1. KSbSe2 in P-1: r2SCAN+rVV10 calculated density 4.38 g/cc, signed distance to the hull of all other phases (positive above) -19 meV atom⁻¹, crystal binding energy relative to isolated atoms 3.09 eV/atom
2. GaCsO2 in I-42d: DFT-r2SCAN calculated density 5.46 g/cc, signed distance to the hull of all other phases (positive above) 13 meV atom⁻¹, crystal binding energy relative to isolated atoms 4.25 eV/atom
3. CuTi2Sb3 in P-4m2: DFT-r2SCAN calculated density 7.35 g/cc, signed distance to the hull of all other phases (positive above) 71 meV atom⁻¹, crystal binding energy relative to isolated atoms 3.81 eV/atom, Fermi-level density of states 0.61 per eV per atom
4. In2Rh2Th in P4/nmm: DFT-r2SCAN calculated density 10.34 g/cc, signed distance to the hull of all other phases (positive above) 178 meV atom⁻¹, crystal binding energy relative to isolated atoms 4.88 eV/atom, Fermi-level density of states 0.78 per eV per atom
5. ZnCdS2 in P-4m2: DFT-r2SCAN calculated density 4.50 g/cc, signed distance to the hull of all other phases (positive above) 20 meV atom⁻¹, crystal binding energy relative to isolated atoms 2.99 eV/atom
6. orpiment (As2S3): r2SCAN+D4 calculated density 3.41 g/cc, signed distance to the hull of all other phases (positive above) -24 meV atom⁻¹; vs experiment: density = 3.43 g/cm³ (orpiment, 298 K)
7. Nb2Se in P4/nmm, no spin: r2SCAN+D4 calculated density 7.62 g/cc, Fermi-level density of states 0.627 per eV per atom
8. Sn3Hg8Ba3 in C2/m: DFT-r2SCAN calculated density 9.67 g/cc, signed distance to the hull of all other phases (positive above) 22 meV atom⁻¹, crystal binding energy relative to isolated atoms 1.86 eV/atom, Fermi-level density of states 0.41 per eV per atom
9. Mo6GeSi in Pm-3: DFT-r2SCAN calculated density 9.49 g/cc, signed distance to the hull of all other phases (positive above) 2 meV atom⁻¹, crystal binding energy relative to isolated atoms 5.53 eV/atom, Fermi-level density of states 0.45 per eV per atom
10. Pd9Ca2Ge3 in C2/c: DFT-r2SCAN calculated density 8.98 g/cc, signed distance to the hull of all other phases (positive above) -9 meV atom⁻¹, crystal binding energy relative to isolated atoms 4.42 eV/atom, Fermi-level density of states 0.40 per eV per atom
11. Cd24Mg7PbTe32 in Fmm2: HSEsol calculated density 5.44 g/cc, signed distance to the hull of all other phases (positive above) 15 meV atom⁻¹
12. Gd2Si2O7 in P-1: DFT-r2SCAN calculated density 5.91 g/cc, signed distance to the hull of all other phases (positive above) -24 meV atom⁻¹, crystal binding energy relative to isolated atoms 6.83 eV/atom; vs experiment: density = 6 g/cm³ (triclinic)
13. GaPt in P6_3/mmc: DFT-PBEsol calculated density 13.19 g/cc, signed distance to the hull of all other phases (positive above) 26 meV atom⁻¹, Fermi-level density of states 0.24 per eV per atom
14. Al4Rh3 in R-3m: DFT-r2SCAN calculated density 6.77 g/cc, signed distance to the hull of all other phases (positive above) 64 meV atom⁻¹, crystal binding energy relative to isolated atoms 5.36 eV/atom, Fermi-level density of states 0.48 per eV per atom
15. NiCd2TeO6 in P2_1/c: r2SCAN+rVV10 calculated density 7.48 g/cc, signed distance to the hull of all other phases (positive above) 1 meV atom⁻¹, crystal binding energy relative to isolated atoms 4.02 eV/atom
16. PdSe in P6_3/mmc: r2SCAN+rVV10 calculated density 8.48 g/cc, signed distance to the hull of all other phases (positive above) 69 meV atom⁻¹, crystal binding energy relative to isolated atoms 3.88 eV/atom, Fermi-level density of states 0.46 per eV per atom; vs experiment: PdSe (P42/m): density = 7.8 g/cm³
17. IrBi7As8S24 in P1: r2SCAN+rVV10 calculated density 5.35 g/cc, signed distance to the hull of all other phases (positive above) 76 meV atom⁻¹, crystal binding energy relative to isolated atoms 3.35 eV/atom
18. PtSi15C16 in Cm: DFT-r2SCAN calculated density 3.97 g/cc, signed distance to the hull of all other phases (positive above) 180 meV atom⁻¹, crystal binding energy relative to isolated atoms 6.30 eV/atom
19. Zn4TeSe3 in I-42m: DFT-r2SCAN calculated density 5.39 g/cc, signed distance to the hull of all other phases (positive above) 15 meV atom⁻¹, crystal binding energy relative to isolated atoms 2.73 eV/atom
20. V6Cu7O19 in P-1: r2SCAN+U+rVV10 calculated density 5.17 g/cc, signed distance to the hull of all other phases (positive above) 1 meV atom⁻¹
21. orthorhombic ZnCu2SiSe4: DFT-r2SCAN calculated density 5.28 g/cc, signed distance to the hull of all other phases (positive above) 2 meV atom⁻¹, crystal binding energy relative to isolated atoms 3.50 eV/atom; vs experiment: density = 5.25 g/cm³ (orthorhombic wurtz-stannite, calculated from X-ray cell)
22. Ag2GeTe2Se in Cmc21: r2SCAN+rVV10 calculated density 5.98 g/cc, signed distance to the hull of all other phases (positive above) 44 meV atom⁻¹, crystal binding energy relative to isolated atoms 3.10 eV/atom
23. δ-Al3Ni2: DFT-r2SCAN calculated density 4.87 g/cc, crystal binding energy relative to isolated atoms 4.66 eV/atom, Fermi-level density of states 0.233 per eV per atom; vs experiment: density = 4.9 g/cm³
24. NiLi2SiO4 in Pmn2_1: r2SCAN+U calculated density 3.42 g/cc, signed distance to the hull of all other phases (positive above) 34 meV atom⁻¹